diamond-cubic Ge (Fd-3m), Y on Ge's site, at the measured lattice, charge 0, spin 1/2, about C3v symmetry, nucleus: Ge with 4 Ge at 2.43 to 2.61 Å and 1 Y at 2.92 Å, 5.68 Å from the atom with the most spin, mean of 3 alike
functional: r2SCAN on HSE06 geometries
remark: this charge is never the stable one; probably depends on the cell's size; sensitive to the k-mesh; the isotropic part lacks core polarization
a_iso(⁷³Ge): -6.67 MHz
uniaxial part (A∥ − A_iso)/2 of the Ge-73 hyperfine tensor: -1.82 MHz

α-quartz GeO2 (P3121, no. 152), N_O-N_O complex, charge +1, spin 1/2, about C1 symmetry, nucleus: Ge with 3 O at 1.71 to 1.74 Å and 1 N at 1.92 Å, 2.72 Å from the atom with the most spin
functional: PBEsol on HSE06 geometries
remark: the isotropic part lacks core polarization
a_iso(⁷³Ge): 5.84 MHz
uniaxial part (A∥ − A_iso)/2 of the Ge-73 hyperfine tensor: 0.32 MHz